{"compound": "otherwise clean Si0.5Ge0.5(001)-2×1, strained to the lattice of Si (−2.0%)", "system": "reaction BH2* → BH* + H* (decomposition of an adsorbed fragment; the group's H moves to a surface Si atom that is three or more bonds from its site, and its B atom bonds to a surface Si atom that is two bonds from its site) at the two atoms of one dimer (Si-BH2 and Si-H), 2.36 nm² cell", "method": "transition-state theory on rev-vdW-DF2//r2SCAN+rVV10", "remark": "r2SCAN+rVV10 missed its lab check on barriers; a state with two lone dangling bonds may have a lower, spin-polarized form; one random arrangement of the alloy; the surface rearranged as it relaxed", "lg(k/s⁻¹) at 400 °C": -1.1, "lg(k/s⁻¹) at 600 °C": 2.3, "lg(k/s⁻¹) at 800 °C": 4.5, "lg(k/s⁻¹) at 1000 °C": 6.0}
{"compound": "α-cristobalite SiO2(101) with 4.9 single silanols per nm²", "system": "etch step (*O)3SiF + HF(g) + MeOH(g) → (*O)2SiF2 + *OH + CH3OH(g) (HF breaking the Si-O back bond, with MeOH as the proton's relay), 1.63 nm² cell", "method": "transition-state theory on HSE06-D3(BJ)//r2SCAN+rVV10", "remark": "r2SCAN+rVV10 missed its lab check on barriers; the products lie above the transition state", "log₁₀[k(25 °C)/s⁻¹] for reaction from the adsorbed complex": -16.0, "log₁₀[k(250 °C)/s⁻¹] for reaction from the adsorbed complex": -4.0, "log₁₀[k(600 °C)/s⁻¹] for reaction from the adsorbed complex": 2.3}
{"compound": "2×1-reconstructed Si(001) with rebonded SB steps, otherwise H-terminated", "system": "reaction Si2H5* + H* → SiH2* + SiH4(g) (elimination from an adsorbed fragment; the group's SiH3 leaves with the other site's H) at two neighbouring rebonded atoms at a step's foot (Si-Si2H5 and Si-H), 4.73 nm² slab cell", "method": "transition-state theory on rev-vdW-DF2//r2SCAN+rVV10", "remark": "not checked against measurements", "lg(k/s⁻¹) at 400 °C": -6.7, "lg(k/s⁻¹) at 600 °C": -2.4, "lg(k/s⁻¹) at 800 °C": 0.2, "lg(k/s⁻¹) at 1000 °C": 2.0}